At the PET-OMat-S (machine-learned potential) level, a neutral lithium monovacancy in Ca2 Li1 N1 Te1 (#123) (30-atom cell, μi = μi(pure element)) shows an E_form of 1.88 eV.

According to DFT (PBEsol), a neutral tantalum-on-aluminum antisite defect in Al1 Fe2 Ta1 (#123) (32-atom cell, μi = μi(pure element)) (remark: doubtful) has an E_form of 0.97 eV.

According to DFT-LDA, a neutral Al-on-Rh antisite (site 1 of 2) in Rh3CuAl4 (Pmmm) (32-atom cell, from the pure elements) (remark: doubtful: it includes the strain energy of another functional's geometry) has an E_form of 2.37 eV.

At the MACE-MPA-0 (machine-learned potential) level, a neutral Sb-on-Ga antisite (site 4 of 6) in Ga6P4AsSb (Pm) (24-atom cell, from the pure elements) shows an E_form of 1.57 eV.

At the r2SCAN+D3(BJ) level, a neutral aluminum monovacancy (4-fold site) in Al6 Rh1 Zn2 (#157) (27-atom cell, μi = μi(pure element)) shows an E_form of 1.28 eV.

According to rev-vdW-DF2, neutral interstitial indium in Ga1 In5 S3 Se3 (#1) (36-atom cell, μi = μi(pure element)) (remark: doubtful: it includes the strain energy of another functional's geometry) has an E_form of 1.45 eV.

According to DFT (PBEsol), a neutral Al vacancy in SrAg2Al3 (P6/mmm) (36-atom cell, from the pure elements) has an E_form of 1.39 eV.

At the vdW-DF2 level, a neutral Br vacancy (3-fold site) in Cs3Li2Br5 (Imm2) (30-atom cell, from the pure elements) (remark: doubtful: it includes the strain energy of another functional's geometry) shows an E_form of 4.54 eV.